GGA-PBEsol run on ScNbC2(10-10) slab in R-3m, No. 166, 5.5 Å thick layer finished: γ_surf = 3.83 J/m^2
DFT-LDA run on Sc3Ga2N5 in C2/m, No. 12 finished: electron effective mass = 0.46 m_e
r2SCAN meta-GGA run on Nb2N3 in P-3m1, (10-10) surface, 7.8 Å film finished: electronic density of states near the Fermi level (within about 0.2 eV) = 0.222 states/eV per atom
DFT-LDA run on BiSbSeTe2 in R3m, No. 160, sheet, 3-layer-thick film (remark: doubtful) finished: ionization potential = 5.13 eV
DFT-LDA run on KCl (potassium chloride) finished: formation energy per atom = -2.14 eV atom⁻¹ [experiment: formation enthalpy -436.5 kJ/mol (298 K)]
GGA-PBE run on 4H-silicon carbide, neutral antisite C on the Si sublattice (C_Si) (site 2 of 2), biaxial ε_∥ = -0.75% on (0001), 32 atoms/cell finished: mean outward relaxation of the nearest neighbours around the defect = -0.185 Å, displacement d_max of the most displaced host atom = 0.214 Å
HSE06@PBE run on Al2O3 (aluminum oxide) in R-3, No. 148, (11-20)-oriented surface, 9.6 Å thick layer finished: calculated VBM–CBM gap = 5.48 eV [experiment: bulk Al2O3 (α, R-3c): band gap 8.7 eV (single crystal)]
PET-OMAD-S (machine-learned potential) run on AgInTe2 (silver indium telluride) in R3m, No. 160, neutral antisite Ag on the In sublattice (Ag_In), 28-atom host supercell, chemical potentials taken from the elemental phases finished: formation enthalpy = 0.75 eV
r2SCAN meta-GGA run on K2PbSiTe4 in C2/m, (010) surface, 10.5 Å film (remark: doubtful: it includes the strain energy of another functional's geometry) finished: γ_surf = 0.00 J/m^2
DFT-LDA run on InGaAsSb(11-20) slab in R3m, No. 160, 6.4 Å thick layer finished: γ_surf = 0.55 J/m^2
GGA-PBE run on NbMoReS6, neutral S vacancy (next to 1 Mo and 2 Re) in a sheet, 27-atom cell finished: ionization potential = 5.59 eV
vdW-DF-cx run on B2 BeNi(110) slab, 7.3 Å thick layer finished: electronic density of states near the Fermi level (within about 0.2 eV) = 0.475 states/eV per atom
r2SCAN meta-GGA run on vanadium dioxide(R), (100)-oriented surface, 13.7 Å thick layer finished: net magnetization = 0.33 μ_B/atom
GGA-PBEsol run on Ag2CuSn in Pm finished: bulk modulus B = 108 GPa
r2SCAN meta-GGA run on NbWMo(010) slab in Fmm2, No. 42, 4.5 Å thick layer finished: mean nearest-neighbor separation = 2.606 Å, film thickness measured between the outermost atomic centers = 2.364 Å, smallest interatomic separation = 2.534 Å
GGA-PBE run on MgZnO2 in Pmmn, No. 59, Na on the Mg site (Na_Mg) (site 2 of 2), doped with 12.5% sodium finished: calculated width of the largest electronic gap close to E_F = 1.944 eV, calculated energy separation between the highest filled and lowest empty states = 0.000 eV [experiment: Mg0.5Zn0.5O (alloy): band gap 4.5 eV (film)]